{"compound": "RuCuAl4", "space_group": "No. 166", "method": "LDA", "cell parameter a [angstrom]": 4.048, "c-axis lattice parameter [angstrom]": 20.14}